First-principles data

orthorhombic Pd₃Ni₃In₂Sb₂ (Pmm2)
functional: PET-OMat-S (machine-learned potential)
ΔHf: -0.22 eV per atom

tetragonal NaPb (P4/mmm)
functional: DFT (PBE)
remark: doubtful
average Fermi velocity: 9.809 10⁵ m/s

RhPt (R-3m)
functional: vdW-DF-C09
volume per atom: 14.4 A^3/atom

Sc2GeSiO7 (Cm)
functional: MACE-MPA-0 (machine-learned potential)
volume per atom: 12.3 A^3/atom

orthorhombic TiSiO₄ (Cmmm)
functional: PET-MAD-S 1.6 (machine-learned potential)
remark: without LO-TO splitting
highest phonon wavenumber at q = 0 (without LO–TO splitting): 866 cm-1

orthorhombic Pb₂ZrTiO₆ (Pmm2)
functional: DFT (PBEsol)
remark: doubtful
average electron effective mass: 1.01 m_e

ZrSSe, isolated sheet
functional: DFT (PBEsol)
average electron effective mass: 0.39 m_e

rhombohedral Hf₂Zr₂NbN₅ (R3m)
functional: r2SCAN meta-GGA
density of states within about 0.2 eV of the Fermi energy: 0.302 states/eV per atom

rhombohedral Na₆GaAlF₁₂ (R3̄m)
functional: PET-MAD-S 1.6 (machine-learned potential)
volume per atom: 12.6 A^3/atom

Cu2GaAlO4 (P-3m1)
functional: r2SCAN meta-GGA
remark: without LO-TO splitting
highest phonon wavenumber at q = 0 (without LO–TO splitting): 795 cm-1

In6P5As (C222), -0.8% biaxial strain in the (001) plane
functional: r2SCAN meta-GGA
volume per atom: 26.0 A^3/atom

ordered GeS₀.₅Se₁.₅, isolated sheet
functional: DFT (PBEsol)
average nearest-neighbor distance: 2.484 angstrom
vertical distance between the top and bottom atoms: 3.050 angstrom
a-axis length: 3.516 angstrom
lattice constant b: 6.116 angstrom
average nearest-neighbor distance at the 6-coordinate Ge site: 2.516 angstrom

tetragonal YAl₇N₈ (P4/mmm), under 4.5 GPa pressure
functional: DFT (PBEsol)
(V − V0)/V0: -1.893 %

trigonal Pb₂GeS₃ (P3̄m1), -1.2% biaxial strain parallel to (0001)
functional: DFT (PBEsol)
a-axis length: 3.977 angstrom
lattice parameter c: 10.09 angstrom
theoretical density: 7.011 g/cm3
average nearest-neighbor distance: 2.812 angstrom
shortest bond length from Ge to its first coordination sphere: 2.711 angstrom
longest Ge bond length in the first coordination shell: 2.711 angstrom

orthorhombic Pb₂SnTiO₆ (Amm2)
functional: DFT (PBEsol)
volume per atom: 13.1 A^3/atom

Pb2CGe (Cm)
functional: DFT (PBE)
density of states within about 0.4 eV of the Fermi energy: 0.357 states/eV per atom

tetragonal Ba₂FeTaO₆ (P4/mmm), under 3 GPa pressure
functional: DFT (PBEsol)
(V − V0)/V0: -2.089 %

trigonal Se (P3₁21), +1.5% strain along [0001], no Poisson relaxation
functional: DFT-LDA
energy relative to the unstrained structure: 1.854 meV/atom
uniaxial tensile stress (negative in compression): 1.682 GPa

tetragonal AgHf₂Sb₃ (P4̄m2)
functional: DFT (PBEsol)
min. optical phonon freq. at Γ (imag. as negative): 58.12 cm-1

orthorhombic BAlNP (Pmc2₁)
functional: DFT (PBE)
B0: 158 GPa

orthorhombic ScB₇P₈ (Imm2)
functional: DFT-LDA
remark: doubtful: it includes the strain energy of another functional's geometry
ΔHf: 0.25 eV per atom

tetragonal BaPdNiAs₂ (I4̄m2), +1% biaxial strain parallel to (110)
functional: DFT (PBEsol)
relative change in the (110) interplanar spacing: -1.075 %

rhombohedral MnSnCl₆ (R3)
functional: HSE06 hybrid DFT
calculated Eg: 3.18 eV

monoclinic ordered Zr₀.₅Ti₀.₅O₂ (P2/c), +2% (010) biaxial strain, out-of-plane dimension fixed
functional: MACE-MPA-0 (machine-learned potential)
energy relative to the unstrained structure: 11.32 meV/atom
mean in-plane stress (negative in compression): 6.512 GPa